Simulation summary

α-cristobalite SiO2(101) with 4.9 single silanols per nm², Al atom (bonded to 3 O, and to O of the surface) of intact adsorbed Al(OiPr)3, coverage 0.61 per nm²; PBEsol ΔSCF on r2SCAN+rVV10 geometries (remark: its lab check passed, but had no case like this; its calibration, in a metal, may not carry over); Al 2p3/2 XPS peak position on a binding-energy scale zeroed at the adsorbate-free surface's vacuum level and calibrated with one measured line 79.31 eV
am-Al2O3 with a surface OH concentration of 7.2 per nm², surface Al atom (bonded to 4 O, and to N of the adsorbate; 1.7 Å below the adsorbate-free surface's top heavy atom) beside intact adsorbed Al(NMe2)3, at a coverage of 0.90/nm²; PBEsol ΔSCF on r2SCAN+rVV10 geometries (remark: its lab check passed, but had no case like this; one small patch, and a learned potential made the glass; the surface is metastable, as it has a lower form; its calibration, in a metal, may not carry over; at best metastable, as a reacted form is lower; a bond of the surface opens); Al 2p3/2 XPS peak position on a binding-energy scale zeroed at the adsorbate-free surface's vacuum level and calibrated with one measured line 79.14 eV
bare (10-10) face of AlN, surface Al atom (bonded to 3 N, and to N of the adsorbate; 0.1 Å below the adsorbate-free surface's top heavy atom) beside intact adsorbed NF3, at a coverage of 1.08/nm²; r2SCAN ΔSCF on r2SCAN+rVV10 geometries (remark: its lab check passed, but had no case like this; its calibration, in a metal, may not carry over; at best metastable, as a reacted form is lower); Al 2p3/2 XPS peak position on a binding-energy scale zeroed at the adsorbate-free surface's vacuum level and calibrated with one measured line 78.32 eV
bare Al(111) surface, surface Al atom (bonded to 9 Al, and to O of the adsorbate; level with the adsorbate-free surface's top heavy atom; one of 4 alike) beside reacted O2 (split into 2 × O (on Al)), at a coverage of 0.91/nm²; PBEsol ΔSCF on r2SCAN+rVV10 geometries (remark: its lab check passed, but had no case like this; other products may be lower); Al 2p3/2 binding energy (referenced to the Fermi level, calibrated to one measured line) 73.07 eV; ΔEB(Al 2p3/2) relative to the substrate line 0.43 eV